We ran r2SCAN on Mn2IrPtAlSi (space group P21/m) and found that its volume is 15 Å³/atom.
We ran r2SCAN+rVV10 on Bi$_{2}$Ge$_{2}$S$_{5}$ (space group P2$_{1}$/m) and found that its energy of formation is -0.3 eV/atom.
When AgCuPtS$_{2}$ (space group P2) is calculated with r2SCAN+rVV10, the computed band gap is 0.0 eV.
When Sr$_{3}$La$_{2}$Sb$_{4}$ (space group P2$_{1}$/c) is calculated with r2SCAN, the energy of formation is -1.4 eV/atom.
We ran r2SCAN+U on ZnCoO2 (space group Pmn21) and found that its shear modulus is 38 GPa and its Young's modulus is 105 GPa.
We ran r2SCAN+rVV10 on LiScTe$_{2}$ (space group P-3m1) and found that its bulk modulus is 39 GPa.
When Mo2MnB2 (space group P4/mbm) is calculated with r2SCAN, the lead of parallel spins with both orders on one structure is -24.2 meV per magnetic atom, the change of the lead of parallel spins for each 1% more volume is 1.26 meV per magnetic atom, the size of the moments with parallel spins over that in the opposed order is 1.00 and the excess volume of parallel spins over the opposed order is 0.14 %.
When Be$_{6}$C$_{2}$O$_{3}$ (space group R-3c) is calculated with diffusion Monte Carlo on cohesion (with LDA's fixed nodes), the cohesive energy by diffusion Monte Carlo is 4.90 eV per atom.
When a (116) slab of BaCdInBi$_{2}$ (space group I-4m2) is calculated with r2SCAN+rVV10, the surface energy is 0.3 J/m2.
When CrSbO$_{3}$ (space group Pnma) is calculated with r2SCAN+U, the largest altermagnetic splitting is 0.22 eV, the mean altermagnetic splitting is 0.045 eV and the lead of the best altermagnetic order over the best other is 0.7 meV per magnetic atom.
We ran r2SCAN on KCaCl3F18 (space group P3) and found that its density is 2.45 g/cm³, its energy above competing phases is 63 meV/atom and its cohesive energy is 2.26 eV/atom.
We ran r2SCAN on V$_{2}$AuGe (space group C2/c) and found that its net moment is 0.0 μB/atom.
When CaS$_{3}$O$_{9}$ (space group C2) is calculated with HSE06, the computed least direct gap is 4.18 eV, the density is 2.16 g/cm³ and the energy above competing phases is 14 meV/atom.
When Cu$_{2}$TiO$_{3}$(SeO$_{3}$) (space group P-1) is calculated with r2SCAN+rVV10, the volume is 12 Å³/atom.
We ran HSE06 on Dy$_{2}$MoO$_{5}$ (space group C2/m) (remark: 4f levels left out) and found that its computed least direct gap is 1.26 eV.
We ran diffusion Monte Carlo on cohesion (with LDA's fixed nodes) on MgAl$_{2}$Se$_{4}$ (space group Pm) and found that its cohesive energy by diffusion Monte Carlo is 3.80 eV per atom.
We ran r2SCAN on Sr2NiGa5Si (space group Pmmm) and found that its net moment is 0.0 μB/atom.
When Bi$_{2}$ZnO$_{6}$ (space group P4$_{2}$/mnm) is calculated with r2SCAN, the volume is 13 Å³/atom.
When Cu2InGaS4 (space group I-4) (light: 638, lifetime: 1, gap: HSE06, bands: semilocal) is calculated with AMSET (on r2SCAN's bands), the mobility of electrons in the cell is 732.3 cm²/(V s) and the mobility of holes in the cell is 30.6 cm²/(V s).
We ran r2SCAN+U on TaMoO$_{4}$ (space group I4$_{1}$md) and found that its bulk modulus is 225 GPa.
When MnFe3O2(PO4)2 (space group C2) is calculated with r2SCAN+U, the energy of formation is -2.1 eV/atom.
We ran PET-MAD, harmonic, on a structure that the potential relaxed and DFT didn't on CoGaAl (space group Cmcm) and found that its lowest optical phonon at Γ (negative if imaginary) by a learned potential is 30 cm⁻¹, its highest phonon at Γ without the LO shift by a learned potential is 412 cm⁻¹, its lowest phonon among the waves that double the cell (negative if imaginary) by a learned potential is 18 cm⁻¹, its most imaginary phonon (negative, or 0 if there is none) by a learned potential is 0 cm⁻¹, its top of the phonon spectrum by a learned potential is 448 cm⁻¹ and its mean phonon frequency by a learned potential is 237 cm⁻¹.
When NiMnS$_{2}$ (space group P-6m2) is calculated with r2SCAN+rVV10, the largest atomic moment is 4.15 μB, the magnetisation is 0.00 T and the lead of parallel spins over the best other order is -111 meV per magnetic atom.
When a (111) slab of cubic dicalcium silicide is calculated with r2SCAN, the surface energy is 0.6 J/m2.